Calculated properties

interstitial O in amorphous In-Ga-Zn-O with an In:Ga:Zn atomic ratio of 2:3:1, at a site where it rests at charge 0 as a peroxide ion, with O bonded to Ga at 1.91 Å, In at 2.13 Å, and O bonded to Zn at 2.05 Å, In at 2.25 Å, In at 2.62 Å, Fermi level at the conduction band minimum, against ½O2 by HISS (remark: a learned potential made the glass; not checked against measurements, and a related check on crystals missed; one site in one model) => formation energy (charge 0) 1.03 eV, formation energy (charge -2) -1.77 eV